Simulation summary

Calculations on the etch step (*N)2(*NH)Si(OCH3) + HF(g) → (*N)2SiF(OCH3)···*NH2 (HF adding across the Si-N back bond (to *NH)) on (0001)-oriented β-Si<sub>3</sub>N<sub>4</sub> covered by NH<sub>2</sub> and NH species at respective areal densities of 6.0 and 6.0 per nm² (1.50 nm² cell) with r²SCAN+rVV10 yield a position of the slab's highest filled level prior to reaction, with the vacuum level set to zero of -4.30 eV, a LUMO level of the slab before the etch step (E<sub>vac</sub> = 0) of -0.53 eV and a μ<sub>⊥</sub>(TS) − μ<sub>⊥</sub>(initial surface) per cell, positive toward the vacuum of -0.20 e Å.

With rev-vdW-DF2//r²SCAN+rVV10, we obtain for the reaction BuCN → C5H8N* + H* (by C-H scission, on the surface's metal atoms; BuCN = pentanenitrile) on bare (100) face of TiN (1.16 nm² cell) (remark: r2SCAN+rVV10 missed its lab check on barriers) an activation energy from the adsorbed state of 1.42 eV and a ΔE‡ relative to the separated reactants of 0.50 eV.

With DFT-PBEsol, we obtain for BaTiO<sub>3</sub> perovskite with 2 Nb on Ti sites and 1 barium vacancy per 8 f.u. (lowest arrangement found, stress-free, space group Cm) (remark: not checked against measurements) an ω<sub>min</sub> of the optical phonons at Γ (39-atom cell, nonanalytic term excluded) of 92 cm^-1 and a Gamma-point frequency of the top optical branch (39-atom cell, nonanalytic term omitted) of 813 cm^-1.

Calculations on 1/6[11-2](111) slip in CdS (F-43m, no. 216) (in the glide set) with LDA on r²SCAN geometries (remark: not checked against measurements) yield a γ<sub>usf</sub> with in-plane atomic positions held fixed and relaxation along the plane normal of 702 mJ/m² and a generalized stacking fault energy (GSFE) at the end of the slip path, relaxed only normal to the fault plane of -1.5 mJ/m².

Calculations on CH<sub>3</sub>C(CH<sub>2</sub>)CH<sub>3</sub>/Mo(321) with rev-vdW-DF2 yield a change in zero-point energy upon adsorption of -0.03 eV, a total net Bader charge summed over the adsorbate atoms of -0.57 e, a change in work function due to adsorption of one adsorbate per 1.11 nm² of -0.30 eV and a highest adsorbate normal-mode frequency (harmonic approximation) of 2992 cm^-1.

Calculations on the etch step (*Ge)2(*SiCl)SiCl + Cl2(g) → (*Ge)2SiCl2 + *SiCl2 (Cl2 breaking the Si-Si dimer bond; Ge in place of two of the site's Si neighbours) on Si(100)-(2×1), with one Cl on each dimer atom (1.18 nm² cell) with HSE06-D3(BJ)//r²SCAN+rVV10 (remark: not checked against measurements) yield a reactant adsorption energy before reaction (negative means binding) of -0.19 eV and a reaction energy from the separated reactants to the product of -1.56 eV.

With harmonic transition-state theory on RPBE//rev-vdW-DF2, we obtain for the dissociation of C<sub>2</sub>H<sub>2</sub>* into CHC* and H* on the Al-terminated θ-CuAl<sub>2</sub>(001) surface precovered with 13.7 O atoms/nm² (1.46 nm² cell) (remark: the surface itself rearranges; the layer rearranges into a lower form than its reference; an adsorbed state may be short-lived; the layer has a lower arrangement that the search missed; counts from the reactant's rearranged layer; may include a further rebuilding of the surface) a lg(k<sub>fwd</sub>/s⁻¹) at 200 °C of -9.1, a lg(k<sub>fwd</sub>/s⁻¹) at 300 °C of -5.2 and a lg(k<sub>fwd</sub>/s⁻¹) at 400 °C of -2.4.

Calculations on the reaction O-H* + Ru(EtCp)2 → O-Ru(EtCp)* + EtCpH (Ru(EtCp)2 = bis(ethylcyclopentadienyl)ruthenium) at a full inhibitor layer of (diethylamino)trimethylsilane (bound by SiMe3(NEt2) + H* → SiC3H9* + C4H11N; 2.8 per nm²), less one molecule per cell, on amorphous SiO<sub>2</sub> film surface with an areal OH density of 4.1/nm² (1.45 nm² cell) with r²SCAN+rVV10 (remark: not checked against measurements; one patch of a glass that a learned potential made; the slab has a lower form) yield a ΔE‡ relative to the separated reactants of 1.52 eV, an activation energy from the adsorbed state of 2.35 eV, an E(adsorbed products) − E(separated reactants) of 0.74 eV and a reaction energy from the separated reactants to the separated products of 1.99 eV.

With rev-vdW-DF2 on r²SCAN+rVV10 geometries, we obtain for one Pb atom on a perfect, vacancy-free 1T-SnS<sub>2</sub> ML sheet (freestanding) (remark: the same calculation in r2SCAN+rVV10 missed its lab check; may not be converged) an E<sub>b</sub> at the lowest-energy site, relative to the free atom (positive = bound) of 2.65 eV.

Calculations on the gas-phase reaction Ni(PMe3)4 → Ni(PMe3)3 + PMe3 with a collision-limit estimate on ωB97M-V//PBE0-D3(BJ) (remark: not checked against measurements) yield an upper-limit estimate of log10(k<sub>∞</sub> / s⁻¹) at T = 200 °C of 6.6, an upper-limit estimate of log10(k<sub>∞</sub> / s⁻¹) at T = 300 °C of 9.3 and an upper-limit estimate of log10(k<sub>∞</sub> / s⁻¹) at T = 400 °C of 11.1.

Calculations on the reaction Ru(tmm)(CO)3 → Ru(tmm)(CO)2* + CO (Ru(tmm)(CO)3 = tricarbonyl(trimethylenemethane)ruthenium) at a full inhibitor layer of (dimethylamino)trimethylsilane (bound by SiMe3(NMe2) + H* → SiC3H9* + C2H7N; 2.7 per nm²) on amorphous Al<sub>2</sub>O<sub>3</sub> film surface with an areal OH density of 7.2/nm² (1.11 nm² cell, gas at 10 Pa) with transition-state theory on rev-vdW-DF2//r²SCAN+rVV10 (remark: not checked against measurements; a higher saddle may lie on the way; from a constrained structure, not a true saddle; one patch of a glass that a learned potential made; the slab has a lower form; with estimated vibrations) yield a log₁₀ of the net reaction rate per surface site (s⁻¹) at 150 °C, side reactions ignored of -35.3, a log₁₀ of the net reaction rate per surface site (s⁻¹) at 250 °C, side reactions ignored of -28.6 and a log₁₀ of the net reaction rate per surface site (s⁻¹) at 350 °C, side reactions ignored of -24.0.

Calculations on a freestanding [100]-oriented nanowire, 0.47 nm in diameter, of TiSi<sub>2</sub> (Fddd, no. 70) (with a the shortest axis and c the longest, 6 atoms per repeat, as Ti2Si4) with DFT-r2SCAN (remark: partly reconstructed from the ideal cut; magnetic here, unlike the bulk, perhaps spuriously; another spin state competes) yield a largest atomic moment, m<sub>max</sub> of 1.28 μ_B, a minimum atomic magnetic moment m<sub>min</sub> (negative when opposite to the largest moment) of -0.05 μ_B and a sum of local magnetic moments per 6-atom cell of 1.64 μ_B.

With r²SCAN molecular dynamics, we obtain for one impact of a neutral 25 eV He atom on clean W(100) (incident along the normal, on a line that passes 0.77 Å from W at the top and 1.23 Å from W 1.5 Å below the top, slab at 0 K, depths below the host's highest atom, negative above it) (remark: one trajectory, not a mean) an E<sub>kin</sub> of the projectile at 0.4 fs of 24.97 eV, an E<sub>kin</sub> of the projectile at 2.2 fs of 24.88 eV, an E<sub>kin</sub> of the projectile at 4.1 fs of 24.67 eV, an E<sub>kin</sub> of the projectile at 6 fs of 23.77 eV, an E<sub>kin</sub> of the projectile at 8.1 fs of 14.14 eV and an E<sub>kin</sub> of the projectile at 10.4 fs of 17.71 eV.

With RPBE//r²SCAN+rVV10, we obtain for the removal of one surface atom as H2O(g) on rearranged form of bare β-Ga2O3(010), after adsorbing 5.1 HBr per nm² (1.37 nm² cell) (remark: not checked against measurements; a rebuilt layer, which a real surface needn't reach; an upper bound) a minimum removal energy over the sites sampled, any ligands coming from the surface of 1.19 eV.

With r²SCAN on r²SCAN+rVV10 geometries, we obtain for an N atom (bonded to 3 C and Al) of gaseous trihydrido(trimethylamine)aluminium (AlH3(NMe3)) (isolated molecule) a Bader effective charge of nitrogen in the ground state of -1.27 e and a QTAIM charge of N in the presence of the core hole, including the hole's charge of -1.22 e.

Calculations on the surface reaction SiHCl<sub>2</sub>* → SiHCl* + Cl* on the Si-terminated IrSi(011) surface (axes b < a < c) with harmonic transition-state theory on RPBE//rev-vdW-DF2 yield a lg(k<sub>fwd</sub>/s⁻¹) at 200 °C of 11.4, a lg(k<sub>fwd</sub>/s⁻¹) at 300 °C of 11.6, a lg(k<sub>fwd</sub>/s⁻¹) at 400 °C of 11.8 and a log10 of the reverse rate coefficient in s⁻¹ per surface site at 300 °C, for unit coverages of the reacting species of 7.5.

With DFT-r2SCAN, we obtain for Cl_O in amorphous In-Ga-Zn-O (In:Ga:Zn = 1:4:1) (at an O site originally bonded to Zn at 1.96 Å, Zn at 1.98 Å, Ga at 2.02 Å, In at 2.17 Å) (remark: a learned potential made the glass; not checked against measurements; one site in one model) a reaction energy ΔE for V_O (charge 0) + ½Cl<sub>2</sub> → filled site (charge +1) with E<sub>F</sub> at the conduction band minimum (negative if favourable) of -1.86 eV and a reaction energy ΔE for V_O (charge +2) + ½Cl<sub>2</sub> → filled site (charge +1) with E<sub>F</sub> at the conduction band minimum (negative if favourable) of -1.71 eV.

Calculations on the hcp Ru(0001) / about 10 Å of melt-quenched TaN / fcc Cu(111) junction (mean of 3 small samples, listed from the bottom up, matched at 12:13 surface cells, strained by up to 1.4%, each crystal's close-packed rows turned from the last one's by 16°) with DFT-r2SCAN (remark: this method missed its lab check; a learned potential made the glass) yield a minimum rigid work of separation over all cuts of 2.59 J/m2 and a W<sub>sep</sub> (relaxed) at the weakest rigid cut of 1.98 J/m2.

With r²SCAN-D4//ωB97X-D3(BJ), we obtain for the formation of RuO<sub>3</sub>(OH)I from RuO<sub>4</sub> and HI via gas-phase addition (remark: not checked against measurements; a species has a lower, rearranged form) an enthalpy of reaction at 298 K of 55.8 kJ/mol.

With r²SCAN+rVV10//rev-vdW-DF2, we obtain for SiCl3F adsorbed on Si-terminated TaSi2(10-12) (remark: the same calculation in rev-vdW-DF2 missed its lab check) an adsorption energy E<sub>ads</sub> (negative = bound) of -0.41 eV and a formation energy relative to HF(g), SiH<sub>4</sub>(g), HCl(g) and H<sub>2</sub>(g) of -4.27 eV.

Calculations on a pair of neutral Li and Fe atoms in vacuum (lowest electronic state found, the interaction energy over the bare nuclei's repulsion) with scalar-relativistic r²SCAN (remark: not checked against measurements) yield a φ(r = 0.7 Å) of 0.0386, a φ(r = 0.8 Å) of 0.0261, a φ(r = 0.9 Å) of 0.0175, a φ(r = 1 Å) of 0.0121, a φ(r = 1.1 Å) of 0.00841 and a φ(r = 1.2 Å) of 0.00587.

With rev-vdW-DF2//PBE0-D3(BJ), we obtain for the gas-phase reaction Al(CH3CH(CH2)CH3)2(hfac) → Al(CH3CH(CH2)CH3)(hfac) + CH3CH(CH2)CH3 (hfac: hexafluoroacetylacetonate) (remark: not checked against measurements) a reaction enthalpy at 298 K of 226.5 kJ/mol.

With RPBE//rev-vdW-DF2, we obtain for the C<sub>2</sub>H<sub>5</sub>* + O* → C<sub>2</sub>H<sub>4</sub>* + OH* step on the (111) surface of Ni (remark: not checked against measurements) a ΔE<sub>rxn</sub> (species adsorbed separately) of 0.01 eV.

Calculations on Cl on P's site in zinc-blende BP (F-43m) (charge +2, no free-carrier scattering, 1e20 defects/cm³, 300 K, relaxation-time approximation) with r²SCAN + T-matrix and Boltzmann transport (remark: this method missed its lab check on dopants that give free carriers) yield a phonon frequency at 50% cumulative lattice thermal conductivity of 3.4 THz and a MFP at the 50% point of the phonon thermal conductivity accumulation function of 210 nm.